DFT results

compound, method, remark, thermochemical threshold energy at 0 K [eV]
the gas-phase ion-pair formation e⁻ + Fe(CO)(NO) → Fe(CO)⁺ + NO⁻ + e⁻, PBE0-D3(BJ)//ωB97X-D3(BJ), not checked against measurements, 8.82
gas-phase dissociative ionization e⁻ + Ta(NtBu)H → TaH⁺ + NtBu + 2 e⁻, PBE0-D3(BJ)//ωB97X-D3(BJ), not checked against measurements; a ground state's spin is unsure; lacks the spin-orbit correction, 13.17
AsHBr + Br⁻ channel of DEA to gaseous AsHBr2, PBE0-D3(BJ)//ωB97X-D3(BJ), not checked against measurements, -0.64
gas-phase dissociative ionization e⁻ + GaMe2(NCO) → GaMe(NCO) + CH3⁺ + 2 e⁻, PBE0-D3(BJ)//ωB97X-D3(BJ), not checked against measurements, 13.11